DFT results

compound & space group & case & functional & remark & density of electronic states g(E) within roughly 0.4 eV on either side of the Fermi level [states/eV per atom] \\
\hline
Ru$_2$AlSi & P4/mmm, No. 123 & 2:2 superlattice & r²SCAN & doubtful & 0.387 \\
face-centered cubic Cd & - & - & GGA-PBEsol & doubtful & 0.370 \\